{"formula": "amorphous Si71Ca29 oxide", "xc": "DFT-r2SCAN", "remark": "a learned potential made the glass", "total dielectric constant (electronic + ionic)": 6.407}
{"formula": "a-Ta–Ti–Si–O (13.4 at.% Ta, 10.3 at.% Ti, 7.5 at.% Si and 68.9 at.% O)", "xc": "DFT-r2SCAN", "remark": "a learned potential made the glass", "total dielectric constant (electronic + ionic)": 15.859}
{"formula": "a-GeTeSe (atomic ratio Ge:Te:Se = 36:39:25)", "xc": "DFT-r2SCAN", "remark": "a learned potential made the glass", "total dielectric constant (electronic + ionic)": 19.891}
{"formula": "a-Ba–Al–Si–O (16 at.% Ba, 14.4 at.% Al, 10.7 at.% Si and 58.9 at.% O)", "xc": "DFT-r2SCAN", "remark": "a learned potential made the glass", "total dielectric constant (electronic + ionic)": 9.697}
{"formula": "a-Hf–Y–Zr–O (14.9 at.% Hf, 13.5 at.% Y, 7.1 at.% Zr and 64.4 at.% O)", "xc": "DFT-r2SCAN", "remark": "a learned potential made the glass", "total dielectric constant (electronic + ionic)": 21.161}
{"formula": "a-La–Al–Zr–O (25.1 at.% La, 10.6 at.% Al, 3.5 at.% Zr and 60.7 at.% O)", "xc": "DFT-r2SCAN", "remark": "a learned potential made the glass", "total dielectric constant (electronic + ionic)": 20.233}
{"formula": "a-Al–Hf–O–N (19 at.% Al, 19 at.% Hf, 53.4 at.% O and 8.7 at.% N)", "xc": "DFT-r2SCAN", "remark": "a learned potential made the glass", "total dielectric constant (electronic + ionic)": 14.849}
{"formula": "a-In–Zn–W–O (24.8 at.% In, 8.9 at.% Zn, 5 at.% W and 61.2 at.% O)", "xc": "DFT-r2SCAN", "remark": "a learned potential made the glass", "total dielectric constant (electronic + ionic)": 17.220}